DFT results

We ran GGA-PBEsol on Sn2CSi5 (space group Cmm2) (-1% uniaxial strain along [100]) and found that its longest center-to-vertex distance in the C coordination polyhedron is 1.972 angstrom and its ⟨ε⊥⟩ is 0.307 %. We ran r²SCAN on Si2SnGe (space group P-4m2) and found that its E_f is 0.1 eV atom⁻¹. We ran DFT-LDA on AlB2N3 (space group Amm2) and found that its electron band mass is 0.52 mₑ. We ran r²SCAN on Si3Ge5 (space group Cm) (+1.5% biaxial (001) strain at constant perpendicular cell length) and found that its mean nearest-neighbor separation is 2.421 angstrom, its shortest bond length from Si to its first coordination sphere is 2.410 angstrom and its longest center-to-vertex distance in the Si coordination polyhedron is 2.452 angstrom. We ran GGA-PBEsol on Sc3InGa2N6 (space group C2) and found that its electron band mass is 0.51 mₑ. We ran PBEsol+D3 on Ba6GaN5 (space group P63/mcm) (remark: doubtful: the gap is so narrow that the bands may be inverted) and found that its electron band mass is 0.39 mₑ. We ran PBEsol+D3 on CsCdBr3 (space group Pm-3m) (lattice fixed to that of CsPbBr3) and found that its bulk modulus B is 11 GPa. We ran r²SCAN on LiBSiSe4 (space group I-4) and found that its mean atomic volume is 22 Å³/atom. We ran HSE06@PBE on LiPSe2 (space group Cc) and found that its computed electronic band gap is 1.5 eV. When an ultrathin sheet of CuSe is calculated with GGA-PBE, the work function φ is 5.7 eV. When an ultrathin sheet of GeZrBi2Br2 is calculated with GGA-PBE, the work function φ is 4.3 eV. When Sr2GaBiO6 (space group Fm-3m) is calculated with PET-OMat-S (machine-learned potential), the bulk modulus B is 126 GPa. We ran DFT-LDA on Zr2Fe3Ge (space group P63/mmc) (-1.2% biaxial strain in the (0001) plane) and found that its lattice parameter a is 4.854 angstrom, its unit-cell parameter c is 7.987 angstrom, its volumetric mass density is 8.612 g/cm^3, its mean nearest-neighbor separation is 2.524 angstrom, its shortest bond length from Ge to its first coordination sphere is 2.470 angstrom and its longest center-to-vertex distance in the Ge coordination polyhedron is 2.470 angstrom. As measured, unstrained Zr2Fe3Ge (MgZn2 type, P63/mmc) has a = 5.02, c = 8.169 Å. When ScNbB4 (space group P6/mmm) is calculated with PET-OMAD-S (machine-learned potential) (remark: without LO-TO splitting), the highest optical phonon frequency at Γ is 786 cm^-1. When CdZnCl2Br2 (space group Cm) ((100) in-plane biaxial strain of +2%) is calculated with r2SCAN+D3(BJ), the strain energy is 4.539 meV atom⁻¹ and the mean in-plane stress (negative in compression) is 1.567 GPa. We ran HSE06@PBE on trigonal Se (space group P3_221) (-3.6% biaxial (10-10) strain at constant perpendicular cell length) and found that its computed electronic band gap is 0.8 eV. Experiment gives unstrained Se (P3121) a band gap of 1.74 eV.